Computed values

| crystal | space group | theory | result |
|---|---|---|---|
| CrVWO6 | P-31c | r2SCAN+U | pressure coefficient of the band gap dE_g/dP -18.2 meV/GPa; computed slope of Eg versus the natural logarithm of volume 3.63 eV; computed dE_g^dir/d ln V 2.88 eV; d ln M/d ln V 0.12; bulk modulus B 199 GPa |
| La4As2PS | P2/m | r2SCAN+rVV10 | 46 component of the elastic stiffness tensor in Voigt notation 20.8 GPa |
| Al2CoMnRh2Ti2 | P-4m2 | r2SCAN | heat of formation -0.76 eV/atom |
| CuFe4O20Sr10 | I4/m | r2SCAN+U | Vzz at the Cu nucleus 1.76 ×10²¹ V/m²; asymmetry parameter of the electric field gradient at Cu 0.00; Cu quadrupolar coupling magnitude 9.36 MHz; highest nuclear quadrupole resonance frequency of copper 4.68 MHz; Vzz at the Fe nucleus 1.96 ×10²¹ V/m²; asymmetry parameter of the electric field gradient at Fe 0.46 |
| CdCl4Cu2 | P-42m | r2SCAN | mean Cu Bader volume 14.8 Å^3; mean Cd Bader volume 19.8 Å^3; mean Cl Bader volume 28.6 Å^3 |
| F6Li2NaTl | R3 | r2SCAN shifted to the HSE06 gap | ordinary-ray index of refraction at a wavelength of 589 nm 1.54; refractive index at 589 nm for light polarized along c 1.51 |
| LaGaAl | P-6m2 | r2SCAN | heat of formation -0.69 eV/atom |
| Ga2Ir2Y | P4/nmm | r2SCAN | ρλ product along the least favorable axis 26.0 ×10⁻¹⁶ Ω m² |
| As4K7Nb | Pmn21 | r2SCAN+rVV10 | 44 component of the elastic stiffness tensor in Voigt notation 13.8 GPa; 55 component of the elastic stiffness tensor in Voigt notation 12.5 GPa; 66 component of the elastic stiffness tensor in Voigt notation 1.1 GPa |
| CsNpO6Os | Imma | r2SCAN | separation of the two highest valence bands in the VBM spin channel 0.03 eV |
| C18H14BrN3O2S | P-1 | r2SCAN+rVV10 | hole effective mass along a direction 8° from [1−1−1] 2.6 mₑ; hole effective mass at 7 degrees from the crystallographic a direction 12 mₑ; effective hole mass at 24 degrees from the direction perpendicular to the a–c plane 38 mₑ |
| Cs2RbSn2F7 | C2/m | r2SCAN | heat of formation -2.67 eV/atom |
| AgO3Rh | Pmma | r2SCAN | Vzz at the Ag nucleus -3.29 ×10²¹ V/m²; asymmetry parameter of the electric field gradient at Ag 0.79; Vzz at the Rh nucleus -8.05 ×10²¹ V/m²; asymmetry parameter of the electric field gradient at Rh 0.57 |
| GePt3Si2 | P21/m | r2SCAN | number of 5d electrons per platinum atom in filled states 9.0; centre of gravity of the occupied Pt 5d states with respect to the Fermi energy -4.40 eV; number of 4s electrons per germanium atom in filled states 1.5; centre of gravity of the occupied Ge 4s states with respect to the Fermi energy -9.15 eV; number of 4p electrons per germanium atom in filled states 2.7; centre of gravity of the occupied Ge 4p states with respect to the Fermi energy -4.51 eV |
| CaMg2N4Tc | Pmn21 | r2SCAN | heat of formation -0.80 eV/atom |
| Cr4Se8Zn | F-43m | r2SCAN | N_3d(EF) of Zn in states/(eV·Zn atom) 0.006; N_3d(EF) of Cr in states/(eV·Cr atom) 0.14; N_4p(EF) of Se in states/(eV·Se atom) 0.15 |